Task: estimate the r²SCAN+U result for LiCoPO4 (C2/c).
Answer: energy separation to the next valence band of the same spin 0.18 eV

Task: estimate the r2SCAN meta-GGA result for ThCr2Si2-type PrCo2Si2 (I4/mmm, tetragonal).
Answer: incompressibility 123 GPa

Q: What does r2SCAN meta-GGA give for YNiZn4 (Pmma, orthorhombic)?
A: The resistivity × MFP, worst axis is 29.3 ×10⁻¹⁶ Ω m².

Q: What does r²SCAN+rVV10 give for letovicite (N3H13S2O8)?
A: The ⟨q_Bader⟩(N) is -1.17 e, the ⟨q_Bader⟩(H) is 0.52 e, the ⟨q_Bader⟩(S) is 4.05 e and the ⟨q_Bader⟩(O) is -1.41 e.

Task: estimate the r2SCAN meta-GGA result for Zr3Zn5 (Amm2).
Answer: resistivity × MFP, worst axis 22.7 ×10⁻¹⁶ Ω m²

Q: What does r²SCAN shifted to the HSE06 gap give for KCu2H3Se2O10 (C2/m)?
A: The long-wavelength limit of the optical refractive index n∞ is 1.72, the ε_inf is 2.96, the optical constant n at 589 nm is 1.74, the double refraction at long wavelengths is 0.072, the Δn at 589 nm is 0.078 and the Abbe number is 43.

Q: What does r2SCAN meta-GGA give for Na3Ce2HfS6 (C2/m, monoclinic)?
A: The ⟨q_Bader⟩(Na) is 0.87 e, the ⟨q_Bader⟩(Ce) is 1.79 e, the ⟨q_Bader⟩(Hf) is 2.16 e and the ⟨q_Bader⟩(S) is -1.39 e.

Q: What does r2SCAN meta-GGA give for Y2ZnAl2 (P4/mbm)?
A: The ⟨q_Bader⟩(Y) is 1.42 e, the ⟨q_Bader⟩(Zn) is -1.26 e and the ⟨q_Bader⟩(Al) is -0.80 e.

Task: estimate the r2SCAN meta-GGA result for SrRhPb (C2/m).
Answer: lightness in the CIE L*a*b* color space 78, a* 1, color parameter b* 9 and metric chroma C*ab 9

Task: estimate the HSE06 hybrid DFT result for Na3CdIn3Cl8 (R-3m, rhombohedral).
Answer: theoretical bandgap 3.10 eV

Task: estimate the r²SCAN+rVV10 result for Cs2TaBr5Cl (I4mm).
Answer: average Bader volume per Cs atom 36.6 Å^3, average Bader volume per Ta atom 13.3 Å^3, average Bader volume per Br atom 36.4 Å^3 and average Bader volume per Cl atom 31.9 Å^3

Q: What does r2SCAN meta-GGA give for Y3Co3Zn (Cmcm, orthorhombic)?
A: The number of electrons in occupied 4d states per Y atom is 2.2, the Y 4d-band center vs. EF (occupied states) is -2.01 eV, the number of electrons in occupied 3d states per Co atom is 7.9, the Co 3d-band center vs. EF (occupied states) is -2.16 eV, the number of electrons in occupied 3d states per Zn atom is 9.9 and the Zn 3d-band center vs. EF (occupied states) is -7.36 eV.

Q: What does r2SCAN meta-GGA give for Ti3RhAl2C (Fd-3m, cubic)?
A: The reflectance (λ = 450 nm) is 47 %, the reflectance (λ = 550 nm) is 49 %, the reflectance (λ = 633 nm) is 50 % and the reflectance (λ = 650 nm) is 51 %.

Task: estimate the r2SCAN meta-GGA result for LiAcNbN3 (C2/c, monoclinic).
Answer: valence-band separation Ev1 − Ev2 0.42 eV

Task: estimate the r²SCAN+rVV10 result for Ca12Bi4N3Se (Im-3m, cubic).
Answer: real part of the dielectric constant at a wavelength of 633 nm 11 and imaginary permittivity ε″ at 633 nm 1.8

Task: estimate the HSE06 hybrid DFT result for CaGe3Se4 (Pm, monoclinic).
Answer: theoretical bandgap 0.98 eV